Calculated properties

At the mBEEF level, Sr$_{3}$Au$_{4}$Cu$_{2}$ (C2/m) shows a density of states within about 0.4 eV of the Fermi level of 0.380 states/eV per atom.
At the hybrid DFT (HSE06) level, Pb at the Si position (Pb$_{Si}$) in α-quartz silicon(IV) oxide (P3$_{2}$21) (substitution level 1/9) shows a lattice constant c of 5.542 Å, a mean distance from the doped site to its 4 nearest neighbours of 2.008 Å and a change in volume per atom of 5.011 %.
At the hybrid DFT (HSE06) level, the (10$\bar{1}$0) surface plane of Pd$_{4}$Cu$_{3}$Al$_{2}$ (P$\bar{3}$m1) (thickness t = 10.9 Å) (remark: doubtful) shows a density of states within about 0.2 eV of the Fermi level of 0.270 states/eV per atom.
According to OFR2, AuSb$_{3}$Se$_{3}$ (P2$_{1}$/m) has a density of states within about 0.4 eV of the Fermi level of 0.353 states/eV per atom.